First-principles data

PBE+D3 gives Sn substituting for Ga (site 3 of 4) in Ga4PAs3 in P3m1 (1 in 16) (remark: doubtful: it includes the strain energy of another functional's geometry) a substitutional energy of 1.22 eV. MACE-MPA-0 (machine-learned potential) gives a Se atom occupying a Sb lattice site (Se(Sb)) (site 5 of 6) in InGaSb2 in P3m1 (1 in 18) a substitutional energy of -0.65 eV.